First-principles data

hybrid DFT (HSE06) run on monoclinic ZrO2 (space group P21/c), F-Ti pair (F(O)–Ti(Zr)), charge 0, spin 1/2, on the O site with 3 Zr at a mean 2.09 Å, about C1 symmetry, nucleus: O with 3 Zr at 2.15 to 2.27 Å and 1 Ti at 2.16 Å, 2.16 Å from the atom with the most spin finished: smallest-magnitude principal value of the ¹⁷O hyperfine tensor = -0.88 MHz, ¹⁷O A-tensor eigenvalue of intermediate magnitude = 3.66 MHz, ¹⁷O principal hyperfine coupling constant (largest in magnitude) = 3.97 MHz, core spin-polarisation contribution to A_iso(¹⁷O) = -0.07 MHz
hybrid DFT (HSE06) run on ferroelectric orthorhombic HfO2, O-O pair (O(i)–O(i)), charge +1, spin 1/2, about C1 symmetry, nucleus: O with 1 O at 1.43 Å and 2 Hf at 2.07 to 2.11 Å, part of the defect, 2.54 Å from the atom with the most spin (remark: this charge is never the stable one; the electron may be partly the host's own) finished: smallest-magnitude principal value of the ¹⁷O hyperfine tensor = 3.56 MHz, ¹⁷O A-tensor eigenvalue of intermediate magnitude = 4.05 MHz, ¹⁷O principal hyperfine coupling constant (largest in magnitude) = -8.25 MHz, core spin-polarisation contribution to A_iso(¹⁷O) = 2.88 MHz
hybrid DFT (HSE06) run on HfZrO4 (space group Pc), Mn on Hf's site, polar orthorhombic phase, Hf and Zr in alternate (001) planes, charge 0, spin 3/2, about C1 symmetry, nucleus: O with 1 Mn at 2.05 Å, 2 Zr at 2.15 to 2.41 Å and 1 Hf at 2.29 Å, 2.05 Å from the atom with the most spin finished: smallest-magnitude principal value of the ¹⁷O hyperfine tensor = -1.14 MHz, ¹⁷O A-tensor eigenvalue of intermediate magnitude = -1.62 MHz, ¹⁷O principal hyperfine coupling constant (largest in magnitude) = 6.47 MHz, core spin-polarisation contribution to A_iso(¹⁷O) = -1.51 MHz
hybrid DFT (HSE06) run on bixbyite Y2O3, Hf-H pair (Hf(Y)–H(i)), charge -1, spin 1/2, on the Y site with 6 O at a mean 2.28 Å, about C1 symmetry, nucleus: O with 4 Y at 2.21 to 2.30 Å, 2.25 Å from the atom with the most spin finished: smallest-magnitude principal value of the ¹⁷O hyperfine tensor = -11.1 MHz, ¹⁷O A-tensor eigenvalue of intermediate magnitude = -11.4 MHz, ¹⁷O principal hyperfine coupling constant (largest in magnitude) = -21.4 MHz, core spin-polarisation contribution to A_iso(¹⁷O) = 2.08 MHz
hybrid DFT (HSE06) run on corundum (Al2O3), Ca-La pair (Ca(Al)–La(Al)), charge 0, spin 1/2, about C1 symmetry, nucleus: O with 2 Al at 1.87 to 1.92 Å, 1 O at 2.14 Å, 1 La at 2.18 Å and 1 Ca at 2.24 Å, 2.14 Å from the atom with the most spin finished: smallest-magnitude principal value of the ¹⁷O hyperfine tensor = -2.97 MHz, ¹⁷O A-tensor eigenvalue of intermediate magnitude = -3.42 MHz, ¹⁷O principal hyperfine coupling constant (largest in magnitude) = -212 MHz, core spin-polarisation contribution to A_iso(¹⁷O) = 58.5 MHz